First-principles data

With r²SCAN on HSE06 geometries, we obtain for S at the O position in rutile SnO<sub>2</sub> (P4<sub>2</sub>/mnm) (charge +1, spin 1/2, about C2v symmetry, nucleus: Sn with 5 O at 1.96 to 2.10 Å and 1 S at 2.40 Å, 2.4 Å from the atom with the most spin, mean of 2 alike) (remark: this charge is never the stable one; the isotropic part lacks core polarization) an isotropic ¹¹⁹Sn hyperfine coupling constant A<sub>iso</sub> of 126 MHz and an anisotropic part (A∥ − a)/2 of the ¹¹⁹Sn hyperfine interaction of 5.54 MHz.